compound, symmetry, system, theory, remark, result
clean NiAl(110), -, "O atom (bonded to C, and to Al of the surface; one of 2 alike) of intact adsorbed Cr(CO)6, coverage 1.08 per nm²", PBEsol ΔSCF on r2SCAN+rVV10 geometries, "its lab check passed, but had no case like this; at best metastable, as a reacted form is lower", "O 1s core-level binding energy (CLBE, Fermi-level reference, aligned to one measured peak) 531.77 eV"
HfSiO4, I41/amd, "B on Si's site, charge 0, spin 1/2, about Cs symmetry", r2SCAN on HSE06 geometries, -, total boron spin population -0.02 electrons; total hafnium spin population -0.02 electrons; total oxygen spin population 1.04 electrons; total silicon spin population 0.00 electrons
perovskite-phase BaTiO₃, -, "(001) film clamped to the lattice of SrRuO3, space group P4mm", GGA-PBEsol, not checked against measurements, "ω_min of the optical phonons at Γ (20-atom cell, nonanalytic term excluded) 97 1/cm; highest optic-mode wavenumber at the Brillouin-zone centre (cell of 20 atoms, LO–TO splitting omitted) 787 1/cm"
α-quartz SiO₂, -, "fluorine interstitial (Fᵢ), charge -1, C1 symmetry, atom: the defect's F, with 1 Si as neighbours", RPBE at r2SCAN's lattice, -, highest local vibrational mode (LVM) frequency with only this atom allowed to move 521 1/cm
antipolar orthorhombic (Pbca) Hf0.5Zr0.5O2 with Y on 6.25% of the cation sites and compensating vacancies on 1.56% of the O sites, -, "clamped to the polar phase's (001) plane at 0% biaxial strain, in its own lowest orientation, one quasi-random Hf15Zr15Y2O63 cell", r²SCAN, not checked against measurements, relative energy (polar Pca2_1 film = 0) -7.4 meV per formula unit
bare Ru(0001), -, "TiCl4 adsorbed on a full inhibitor layer of butanethiol (bound by BuSH → C4H9S* + ½ H2; 5.7 per nm²), less one molecule per cell,, 1.57 nm² cell", transition-state theory on optB88-vdW//r2SCAN+rVV10, "not checked against measurements; each molecule is taken to wait as the bound ion; it binds more strongly between the inhibitors; the adsorbed precursor is ionized, so this holds only at about one per cell; with estimated vibrations", activation energy for molecular desorption from the Arrhenius equation at 250 °C 0.96 eV; log10 of the rate constant for non-dissociative desorption in s⁻¹ at 150 °C 4.8; log10 of the rate constant for non-dissociative desorption in s⁻¹ at 250 °C 7.0; log10 of the rate constant for non-dissociative desorption in s⁻¹ at 350 °C 8.4
Y substituting for Al paired with O substituting for N at the 180° domain wall on (10-10) in wurtzite AlN, -, "the zigzag inversion boundary IDB*, charge +1, defect at (0.333, 0.667, 0) and (-0.333, 0.333, 0) of the non-polar parent's cell, one defect per 93 Å² of wall, wall moving held flat", HSE06 on r2SCAN+rVV10 geometries, not checked against measurements, "domain-wall motion barrier without the defect, for the same wall area 3.071 eV"
GaN, -, "carbon replacing nitrogen (C_N), in the growth that favours it most, with chemical potentials relative to the elements of 0 eV for C and -1.3 eV for N", r2SCAN with HSE06 band edges, not checked against measurements, defect formation energy at the valence band maximum (q = 0) 2.57 eV; defect formation energy at the valence band maximum (q = -1) 3.55 eV; defect formation energy at mid-gap 1.95 eV
H-terminated Si(001)-(2×1) under +3.0% biaxial strain, -, "reaction GeH4(g) + H* → GeH3* + H2(g) (exchange with a surface group; the two bonds swap partners) at a surface Si atom, 2.51 nm² cell", transition-state theory on rev-vdW-DF2//r2SCAN+rVV10, not checked against measurements; a lower path may exist, "log rate (base 10, s⁻¹ per free site) with the gas at 1 Torr as the initial state, at 400 °C -12.6; log rate (base 10, s⁻¹ per free site) with the gas at 1 Torr as the initial state, at 600 °C -8.8; log rate (base 10, s⁻¹ per free site) with the gas at 1 Torr as the initial state, at 800 °C -6.3; log rate (base 10, s⁻¹ per free site) with the gas at 1 Torr as the initial state, at 1000 °C -4.6; lg(k/s⁻¹), adsorbed state → TS, at 400 °C -4.9"
"bare Ru(0001) vs. methylated a-SiO₂ as a SiOCH model (2.8 nm⁻² Si-CH₃, 1.4 nm⁻² OH)", -, "initial uptake of bis(ethylcyclopentadienyl)ruthenium after the inhibitor acetylacetone (enol) (100 Pa; a layer with a one-molecule gap in each cell wherever it stays), precursor at 10 Pa", transition-state theory on optB88-vdW//r2SCAN+rVV10 (no better than guessing on published processes), "r2SCAN+rVV10 missed its lab check on sticking probabilities; first steps on ideal surfaces, not a film's selectivity; one patch of a glass that a learned potential made; the slab may have a lower form; this approach missed its lab check on selectivity; uptake on Ru(0001) may be too high; uptake on SiOCH may be too high", decadic logarithm of the uptake rate ratio r(Ru(0001))/r(SiOCH) at 250 °C 14.1; decadic logarithm of the uptake rate ratio r(Ru(0001))/r(SiOCH) at 350 °C 11.0
"metal-insulator-metal stack (amorphous HfO₂, TiN(001) electrodes, O excess of 5.2 atoms/nm²)", -, O atom (bonded to 1 Mg at 1.91 Å and 2 Hf at 2.00 to 2.04 Å; bonded to the added Mg; 4.2 Å into the amorphous HfO2 from the electrode's outer plane) at Mg on Hf's site (3.1 Å into the amorphous HfO2 from the electrode's outer plane) in a stack, r2SCAN ΔSCF, "atoms' shifts narrowly missed their lab check; one small model of the interface; the stack has a lower, rebuilt form; the shift's zero is unsure by a few tenths of an eV", ΔBE(O 1s) vs. the defect-free a-HfO₂ average at 3–5.5 Å from the metal -0.89 eV
[Ta(C₂O₄)(OH)₃(H₂O)]⁰(aq), -, "distorted octahedral, singlet, ligand bound by 2 carboxyl O; ligand, in any protonation state: oxalate", ωB97M-V/SMD//B3LYP-D4 with no outer waters, -, highest occupied molecular orbital (HOMO) energy -10.377 eV; E_LUMO (possibly a diffuse state) 0.322 eV; solvation energy ΔE_solv in implicit solvent -177.8 kJ/mol; molecular electric dipole moment 14.48 D
gas-phase ion-pair formation e⁻ + GaMe(OiPr) → GaMe⁺ + OiPr⁻ + e⁻, -, -, CCSD(T)//ωB97X-D3(BJ), not checked against measurements, thermodynamic threshold energy at 0 K 8.48 eV
amorphous InGaZnO4 (cooled at 3 K/ps), -, "O atom (bonded to 1 Ga and 3 Zn; to 1 Ga and 2 Zn without the defect; 3.75 Å from the defect) at an O vacancy (charge +2; the missing O was bonded to 1 In, 1 Ga and 1 Zn; nearest metals Zn at 2.2 Å, Ga at 2.5 Å, In at 2.7 Å, Ga at 3.2 Å and In at 3.4 Å)", HSE06 on r2SCAN geometries, such values missed their lab check; a learned potential made the glass, ¹⁷O NMR quadrupolar coupling parameter C_Q 4.56 MHz
2H-WS2, P63/mmc, interstitial Zn, HSE, a lower state may be missing; this method missed its lab check, (2+/1+) double donor level above the valence band 0.54 eV; (2+/1+) double donor level below the conduction band 1.05 eV; (1+/0) donor level above the valence band 0.92 eV; (1+/0) donor level below the conduction band 0.67 eV
orthorhombic TiSi₂, Cmcm, "unsupported Ø 0.55 nm nanowire with [001] axial orientation, made, 6 atoms per repeat, as Ti2Si4", PBEsol on rescaled r2SCAN geometries, not checked against measurements, energy per atom relative to the bulk crystal at 0 K 1.246 eV per atom; excess energy normalized by the nominal surface area at 0 K 1.96 J/m2
reaction Ti(CH3)2Cp2(g) + 3 Al(CH3)3(g) → Al3Ti(s) + 21/5 CpH(g) + 89/10 H2(g), -, -, RPBE//rev-vdW-DF2, "this method missed its lab check, putting depositions too far uphill", reaction energy without zero-point or thermal corrections 6.10 eV; Gibbs free energy of reaction at 200 °C and 1 bar partial pressure of each gas 0.41 eV; Gibbs free energy of reaction at 300 °C and 1 bar partial pressure of each gas -0.48 eV; Gibbs free energy of reaction at 400 °C and 1 bar partial pressure of each gas -1.37 eV
tetragonal BaIr₂P₂, I4/mmm, r2SCAN structure, r2SCAN + SOC, -, ρ₀λ product along a (constant mean free path approximation) 14.9 ×10⁻¹⁶ Ω m²; ρ₀λ product along c (constant mean free path approximation) 17.4 ×10⁻¹⁶ Ω m²; resistivity-mean free path product ρλ in the constant-λ approximation (from the orientationally averaged conductivity) 15.6 ×10⁻¹⁶ Ω m²
Li interstitial in a-SnO₂, -, Fermi level at mid-gap, DD-PBE0 on r2SCAN geometries, not checked against measurements; a learned potential made the glass, q of the most stable charge state 1 e
a-In–Ga–Zn–O with cation ratio In:Ga:Zn = 3:1:2, -, "O atom (bonded to 2 In and 1 Ga; 2.72 Å from the defect) at an O vacancy holding two H (charge 0; as two H on metals; the missing O was bonded to 2 In and 1 Ga; nearest metals Ga at 1.8 Å, In at 2.1 Å, In at 2.4 Å, Ga at 3.4 Å and Zn at 3.5 Å)", r²SCAN, not checked against measurements; a learned potential made the glass; with the core hole its sign may differ, initial-state chemical shift of the O 1s binding energy from its mean in the defect-free film -0.17 eV; initial-state ΔBE(O 1s) vs. the same atom without the defect -0.18 eV
porous organosilicate glass (SiCOH) with two methyl groups to three Si (modelled as Si27C18O45H54), -, "reaction Si-O + H2 → Si-H + H-O of one molecule with one Si-O bond, at one 1.64 Å bond picked for a low transition state and for a low product, with the attacked Si bonded to 3 O and 1 C, and the leaving O to 2 Si at an angle of 128° to the bond", r2SCAN on r2SCAN+rVV10 geometries, not checked against measurements; the glass is a bond-switching model, relative energy ΔE of the reactant complex (free gas + empty glass = 0) 0.14 eV
gas-phase dissociative electron attachment e⁻ + W(O)Me2 → W(O)Me + CH3⁻, -, -, r2SCAN-D4//ωB97X-D3(BJ), not checked against measurements; a ground state's spin is unsure, thermodynamic threshold energy at 0 K 3.28 eV
the transition state of the gas-phase oxidative addition RhCp + NH3 → RhH(NH2)Cp, -, triplet path, ωB97X-D3(BJ), -, distance between the N and H atoms of the bond being broken 1.56 angstrom; breaking-bond N-H MBO 0.40; length of the forming Rh–N bond 2.00 angstrom; Mayer's bond order for the nascent rhodium-nitrogen bond 0.66; length of the forming Rh–H bond 1.60 angstrom; Mayer's bond order for the nascent rhodium-hydrogen bond 0.59
cubic BP, -, "aluminum replacing boron (Al_B), neutral, 1e20 defects/cm³", r2SCAN + T-matrix and Boltzmann transport, this method missed its lab check, mean phonon scattering rate at 1.5 THz due solely to defect-induced IFC changes 0.037 ns⁻¹; mean phonon scattering rate at 2 THz due solely to defect-induced IFC changes 0.12 ns⁻¹; mean phonon scattering rate at 3 THz due solely to defect-induced IFC changes 0.66 ns⁻¹; mean phonon scattering rate at 4 THz due solely to defect-induced IFC changes 2.5 ns⁻¹; mean phonon scattering rate at 6 THz due solely to defect-induced IFC changes 34 ns⁻¹; mean phonon scattering rate at 8 THz due solely to defect-induced IFC changes 140 ns⁻¹